Calculated properties

We ran G0W0 from r2SCAN on GaTa4Te4Se4 (F-43m) and found that its quasiparticle band narrowing at the Fermi energy (G₀W₀ on top of r²SCAN) is -8 %, its occupied band width W_occ (G0W0 starting from r²SCAN) is 0.18 eV and its quasiparticle residue ZF at the Fermi surface in G₀W₀ starting from r2SCAN is 0.651. We ran Eliashberg theory (on r2SCAN's linear response, with PBEsol's spin-orbit correction) on ThScSn (P6_3/mmc) and found that its λep⟨(ħω)²⟩ in r²SCAN, including any correction for spin–orbit coupling is 102 meV² and its r2SCAN logarithmically averaged phonon energy ħω_log, with the spin-orbit coupling correction if any is 11.1 meV. When Li3AgGe (Cmcm) is calculated with r2SCAN+rVV10, the volume is 15.2 Å^3/atom. We ran r2SCAN with the coupling to phonons on Mg4Pt2GaGe (P-6m2) and found that its γ (r2SCAN) is 3.38 mJ/(mol K²). We ran DFT-r2SCAN on SrCu4Si3 (P4/mmm) and found that its magnetic moment per atom is 0.00 μB/atom. We ran PBEsol with the coupling to phonons on D022 NbAl3 and found that its γ is 1.73 mJ/(mol K²). When HgBeSe2 (I-42d) is calculated with DFT-r2SCAN, the lattice thermal conductivity along the a axis at 300 K from the Boltzmann transport equation with r2SCAN is 1.57 W/(m K), the component of the lattice thermal conductivity tensor along b at 300 K (DFT-r2SCAN, BTE) is 1.57 W/(m K), the lattice contribution to the c-axis thermal conductivity at 300 K from Boltzmann transport theory at the r2SCAN level is 1.40 W/(m K), the phonon mean free path at which the normalized cumulative κL reaches 0.5 (BTE with r2SCAN, T = 300 K) is 66.8 nm, the Tr(κL)/3 of the isotopically pure material at 300 K (BTE, r2SCAN functional) is 1.52 W/(m K) and the 4ph scattering rate Γ_4ph normalised by the total rate for heat-carrying modes at 300 K (BTE with r2SCAN force constants) is 27.0 %. When MgZn3O4 (Cm) is calculated with DFT-r2SCAN, the theoretical density is 4.99 g/cm³, the energy relative to the most stable decomposition products is 25 meV per atom and the atomization energy per atom is 4.11 eV atom⁻¹. When Sr2Zr7O16 (R-3) is calculated with DFT-HSE06, the volume is 12.7 Å^3/atom. We ran r2SCAN+DMFT at 600 K with a fixed double counting on Mn7Fe (Fm-3m) and found that its DMFT-calculated visible light transmission (VLT) through a 10 nm metal layer is 18 %, its band gap in the paramagnetic state (DMFT optics) is 0.0 eV, its DMFT optical spectral weight below 0.5 eV relative to band theory is 44 %, its DMFT-calculated linear absorption coefficient for 5000 nm light is 29.9 per μm, its DMFT-calculated reflectivity R at λ = 5000 nm is 85 % and its solar-weighted absorptance of a smooth, flat surface from dynamical mean-field theory is 31.4 %. When K2PtTe2 (Cmc21) is calculated with r2SCAN+rVV10, the K0 is 27 GPa. We ran DFT-r2SCAN on MgSc2S3 (I4/mmm) and found that its magnetic moment per atom is 0.00 μB/atom. When Ba3(BO3)P(10-12) surface (P6_3/mmc) is calculated with r2SCAN+rVV10 (remark: may be polar), the surface energy is 1.06 J m⁻². When CsTe2O6 (R-3m) is calculated with DFT-r2SCAN, the theoretical density is 5.66 g/cm³, the energy relative to the most stable decomposition products is -98 meV per atom and the atomization energy per atom is 3.76 eV atom⁻¹. We ran DFT-r2SCAN on Cr3B4 (Immm) and found that its G is 195 GPa and its Young's modulus E is 449 GPa. We ran DFT-r2SCAN on TaNb2B2 (P4/mbm) and found that its formation energy per atom is -0.73 eV atom⁻¹.